Simulation summary

[r2SCAN] CdNdBaPSe2 in Cmcm: volumetric mass density = 5.66 g cm⁻³, energy relative to competing phases = 21 meV/atom
[HSE06] Nb4Sn3O16 in C2: calculated minimum vertical gap between the valence and conduction bands = 4.55 eV, volumetric mass density = 5.84 g cm⁻³, energy relative to competing phases = 90 meV/atom